Calculated properties

We ran HSE06 on r²SCAN geometries on a Ga atom (bonded to 4 O; 3.27 Å from the defect) at an O vacancy (charge +2; the missing O was bonded to 4 In; nearest metals In at 2.4 Å, In at 2.4 Å, In at 2.6 Å, In at 2.7 Å and Ga at 3.3 Å) in amorphous In-Ga-Zn oxide (In:Ga:Zn = 3:2:1) (remark: such values missed their lab check; a learned potential made the glass; includes a lasting rearrangement of the glass) and found that its C_Q (e²qQ/h) of ⁷¹Ga is 32.9 MHz. When a Ga atom (bonded to 4 O; 3.25 Å from the defect) at interstitial H (charge -1; as H on metal; nearest metals Ga at 1.5 Å, Ga at 3.0 Å, Ga at 3.0 Å, Ga at 3.2 Å and Ga at 3.3 Å) in amorphous InGaO_x (In/Ga = 1/5) is calculated with r²SCAN (remark: such values missed their lab check; a learned potential made the glass; usually not the lowest form at this charge), the C_Q (e²qQ/h) of ⁷¹Ga is 13.0 MHz and the η (EFG) is 0.83. When a Ga atom (neighbours O at 1.83, 1.88 and 1.90 Å; H at 1.56 Å; nearest metal Ga at 3.00 Å; 1.56 Å from the defect) at interstitial H (charge -1; as H on metal; nearest metals Ga at 1.6 Å, Ga at 2.7 Å, Zn at 3.0 Å, Zn at 3.0 Å and Ga at 3.1 Å) in amorphous GaZnO_x (Ga/Zn = 2/1) is calculated with LAK on r²SCAN geometries (remark: such values missed their lab check; a learned potential made the glass; usually not the lowest form at this charge; the sign means little, as η is near 1), the C_Q (e²qQ/h) of ⁷¹Ga is -16.7 MHz and the η (EFG) is 0.96. When a Ga atom (bonded to 5 O; 3.95 Å from the defect) at an O vacancy holding one H (charge +1; as H on metal; the missing O was bonded to 1 Ga and 3 Zn; nearest metals Zn at 2.0 Å, Zn at 2.0 Å, Ga at 2.1 Å, Zn at 2.1 Å and Ga at 3.2 Å) in amorphous Ga-Zn oxide (Ga:Zn = 1:1) is calculated with LAK on r²SCAN geometries (remark: such values missed their lab check; a learned potential made the glass), the C_Q (e²qQ/h) of ⁷¹Ga is 11.4 MHz. We ran HSE06 on r²SCAN geometries on a Ga atom (bonded to 5 O; 3.30 Å from the defect) at an O vacancy with one H 3.6 Å away (charge -1; as H on metal; the missing O was bonded to 1 In and 2 Ga; the metals nearest to the vacant site are In at 1.5 Å, Ga at 1.7 Å, In at 2.5 Å, Ga at 3.0 Å and Ga at 3.3 Å) in amorphous InGaO_x (In/Ga = 1/2) (remark: such values missed their lab check; a learned potential made the glass; metals trap two of the electrons, and in HSE06 such forms are almost never as stable as charge +1) and found that its C_Q (e²qQ/h) of ⁷¹Ga is 9.4 MHz. When a Ga atom (bonded to 4 O; to 5 O without the defect; 3.24 Å from the defect) at an O vacancy holding one H (charge -1; as H on metal; the missing O was bonded to 2 In and 2 Ga; nearest metals In at 1.9 Å, Ga at 2.1 Å, In at 2.2 Å, Ga at 2.3 Å and Ga at 3.4 Å) in amorphous InGaO_x (In/Ga = 2/1) is calculated with r²SCAN (remark: such values missed their lab check; a learned potential made the glass; it may ionize in a larger cell; metals trap two of the electrons, and in HSE06 such forms are almost never as stable as charge +1; includes a lasting rearrangement of the glass), the C_Q (e²qQ/h) of ⁷¹Ga is -11.9 MHz and the η (EFG) is 0.56. When a Ga atom (bonded to 4 O at 1.80 to 1.90 Å) in amorphous In-Ga-Zn-O (In:Ga:Zn = 2:1:1) (no defects, quench #8) is calculated with LAK on r²SCAN geometries (remark: such values missed their lab check; a learned potential made the glass), the C_Q (e²qQ/h) of ⁷¹Ga is 22.6 MHz. When a Ga atom (bonded to 4 O at 1.83 to 1.94 Å) in amorphous In-Ga-Zn oxide (In:Ga:Zn = 1:4:1) (defect-free, quenched sample 8) is calculated with r²SCAN with semicore states (remark: such values missed their lab check; a learned potential made the glass), the C_Q (e²qQ/h) of ⁷¹Ga is 14.3 MHz. We ran r²SCAN on a Ga atom (bonded to 4 O; 3.69 Å from the defect) at an O vacancy (charge +2; the missing O was bonded to 2 In and 2 Zn; nearest metals Zn at 2.1 Å, In at 2.3 Å, In at 2.3 Å, Zn at 2.4 Å and Zn at 3.5 Å) in amorphous In-Ga-Zn-O (In:Ga:Zn = 2:1:3) (remark: such values missed their lab check; a learned potential made the glass; the sign means little, as η is near 1) and found that its C_Q (e²qQ/h) of ⁷¹Ga is 11.4 MHz and its η (EFG) is 0.93. When a Ga atom (bonded to 4 O; 2.95 Å from the defect) at an O vacancy (charge +2; the missing O was bonded to 1 Ga and 3 Zn; nearest metals Zn at 2.3 Å, Zn at 2.4 Å, Zn at 2.7 Å, Ga at 3.0 Å and Ga at 3.5 Å) in amorphous GaZnO_x (Ga/Zn = 1/2) is calculated with r²SCAN (remark: such values missed their lab check; a learned potential made the glass), the C_Q (e²qQ/h) of ⁷¹Ga is 39.1 MHz and the η (EFG) is 0.42. We ran LAK on r²SCAN geometries on a Ga atom (bonded to 4 O at 1.83 to 1.88 Å) in amorphous GaZnO_x (Ga/Zn = 1/5) (no defects, quench #5) (remark: such values missed their lab check; a learned potential made the glass; the sign means little, as η is near 1) and found that its C_Q (e²qQ/h) of ⁷¹Ga is -8.1 MHz. We ran HSE06 on r²SCAN geometries on a Ga atom (bonded to 4 O; 3.90 Å from the defect) at interstitial H (charge -1; as H on metal; nearest metals Ga at 1.7 Å, Ga at 1.8 Å, Ga at 2.8 Å, Ga at 3.0 Å and Ga at 3.6 Å) in amorphous GaZnO_x (Ga/Zn = 5/1) (remark: such values missed their lab check; a learned potential made the glass; usually not the lowest form at this charge; includes a lasting rearrangement of the glass) and found that its C_Q (e²qQ/h) of ⁷¹Ga is 26.6 MHz.